Calculated properties

Compound  Space group  Method  Result
Y4STe5  C2/m, No. 12  r²SCAN  density of states within about 0.2 eV of the Fermi level 0.091 states/eV per atom; shear modulus (Hill average) 20.21 GPa; Young's modulus (Hill average) 50.71 GPa; Poisson's ratio (Hill average) 0.255; longitudinal speed of sound in a polycrystal 3.460 km/s; transverse speed of sound in a polycrystal 1.985 km/s
La3Zn2In4  C2/m, No. 12  PBEsol  density of states within about 0.2 eV of the Fermi level 0.711 states/eV per atom